## monoclinic CdCu<sub>2</sub>GeS<sub>3</sub>Se [#8]
DFT (r2SCAN) results
average volume per atom: 20.5 A^3/atom